At the r2SCAN+U level, the (110) surface plane of cubic RhNiBa$_2$O$_6$ in Fm$\bar{3}$m (top layer 2 O, then Ba$_2$NiRhO$_2$) shows a filled surface states above valence top of 0.24 eV and a tensile surface stress averaged over directions of 0.1 N/m.

According to r²SCAN, the (010) surface plane of orthorhombic AlInCaS$_4$ in Cmcm (top layer 2 S, then InAl) has a filled surface states above valence top of 0.13 eV and a tensile surface stress averaged over directions of 0.8 N/m.